Calculated properties

r²SCAN+rVV10 predicts that tetragonal Mo2O3(AsO4)2 (P4/n, #85) has a net moment of 0.00 μB per atom.
r2SCAN predicts that cubic La3Cu3Sn2Se2 (I213, #199) has a net moment of 0.00 μB per atom.